Computed values

Ni atom inserted into amorphous SiO2, 0 charge state, average over supercells; HSE06 on r2SCAN geometries (remark: not checked against measurements; a learned potential made the glass; an electronic state is unsure); migration energy barrier to a distance of 10 Å, referenced to the lowest site 1.23 eV
amorphous InGaZnO4 (cooled at 270 K/ps), O atom (bonded to 2 In, 1 Ga and 1 Zn; 3.39 Å from the defect) at an O vacancy holding two H (charge 0; as two H on metals; the missing O was bonded to 2 In, 1 Ga and 1 Zn; nearest metals Ga at 1.8 Å, In at 2.2 Å, In at 2.3 Å, Zn at 2.3 Å and In at 3.6 Å); r²SCAN (remark: such values missed their lab check; a learned potential made the glass); C_Q(¹⁷O) 0.76 MHz; electric-field-gradient (EFG) asymmetry η 0.71
SiF3CH3* dissociation to SiF2CH3* + F* on the NiSi(111) surface exposing both Ni and Si; harmonic transition-state theory on r2SCAN+rVV10//rev-vdW-DF2 (remark: the same calculation in rev-vdW-DF2 missed its lab check on barriers); log₁₀ of the forward rate constant k_f (s⁻¹) at 200 °C 3.2; log₁₀ of the forward rate constant k_f (s⁻¹) at 300 °C 4.7; log₁₀ of the forward rate constant k_f (s⁻¹) at 400 °C 5.7; log10 of the reverse rate coefficient in s⁻¹ per surface site at 300 °C, for unit coverages of the reacting species -3.5; log10 of the reactive uptake coefficient per gas-surface collision at T = 300 °C -8.0
polar orthorhombic (Pca21) Hf0.5Zr0.5O2 with Mg on 3.12% of the cation sites and compensating vacancies on 1.56% of the O sites, (111) film at -1% biaxial strain, one quasi-random Zr16Hf15MgO63 cell; r2SCAN+rVV10 (remark: not checked against measurements); cell length a 5.219 Å; cell parameter b 5.028 Å; c-axis lattice parameter 5.056 Å
1,2,4-triazole adsorbed on bare Ru(0001), coverage 0.99 per nm², intact; r2SCAN+rVV10; closest bonding distance of adsorbate C to surface Ru 2.27 Å; closest bonding distance of adsorbate N to surface Ru 2.12 Å; largest Δr(C–N) upon adsorption 0.104 Å; largest adsorption-induced change in N-N bond length 0.104 Å; largest Δr(N–H) upon adsorption 0.011 Å
amorphous TiO2 with 4.1 OH/nm², reaction O-H* + Ru(PhEt)(Et-chd) → O-Ru(PhEt)(Et-chd·H)* (Ru(PhEt)(Et-chd) = (1-ethyl-1,4-cyclohexadiene)(ethylbenzene)ruthenium), lateral cell area 1.46 nm², under 10 Pa of gas; transition-state theory on rev-vdW-DF2//r2SCAN+rVV10 (remark: this method missed its lab check on sticking probabilities; a higher saddle may lie on the way; a lower path may exist; crowded by its periodic images; one patch of a glass that a learned potential made; the product can fall back, so it assumes a further step that takes 1 s; the saddle covers only part of the step); log10 of the net rate per site in s⁻¹ at 150 °C, ignoring competing reactions -1.9; log10 of the net rate per site in s⁻¹ at 250 °C, ignoring competing reactions -4.6; log10 of the net rate per site in s⁻¹ at 350 °C, ignoring competing reactions -6.5; log10 of the net rate per site in s⁻¹ at 450 °C, ignoring competing reactions -7.8
Sn-doped rutile TiO2 (1 Sn replacing Ti in 8 formula units), coherent (110) epilayer on IrO2, space group P1, axes referred to the ideal rutile cell, a ≤ b; GGA-PBEsol (remark: the same calculation in r2SCAN+rVV10 missed its lab check; the cell is polar, so this may be a frozen ferroelectric's response; r2SCAN+rVV10 missed a lab check of how strain shifts anatase's soft mode; undoped rutile TiO2 comes out much too soft); soft-mode frequency (E ∥ a) 38 cm^-1; frequency of the soft mode polarized along b 38 cm^-1; soft phonon frequency for polarization along c 38 cm^-1; soft-mode dielectric strength normalised to the sum over all polar phonons (E ∥ a) 0.55; fractional soft-mode contribution to ε_ion along b 0.58; fraction of the c-axis ionic permittivity due to the soft mode 0.11
antipolar o-HfO2 (Pbca) with 3.12% Ba cation substitution compensated by 1.56% vacancies on the O sublattice, Hf31BaO63 SQS supercell, one configuration, matched to the polar phase's (111) plane at +1% biaxial strain, own lowest-energy orientation; HSE06 on r2SCAN+rVV10 geometries (remark: not checked against measurements); theoretical bandgap (counting any defect levels) 5.80 eV